Simulation summary

* Mo-site In in free-standing 2H-MoTe2 single layer: HSE (remark: such sites, shapes and spins missed their lab check) nearest-neighbor In–Te distance in charge state -2 2.86 angstrom, Bader charge of In for the defect in charge state -2 0.92 e
* zinc-blende ZnTe, indium-for-zinc substitution (In_Zn): DD-RSH-CAM shortest In–Te bond length, q = +1 2.76 angstrom, off-center distance of the In dopant, charge state +1 0.04 angstrom, shortest In–Te bond length, q = -1 2.91 angstrom, off-center distance of the In dopant, charge state -1 1.87 angstrom
* tellurantimony (Sb2Te3), indium-for-antimony substitution (In_Sb): HSE (remark: this charge state isn't settled) shortest In–Te bond length, q = 0 2.94 angstrom, off-center distance of the In dopant, charge state 0 0.03 angstrom, shortest In–Te bond length, q = -2 3.07 angstrom, off-center distance of the In dopant, charge state -2 0.05 angstrom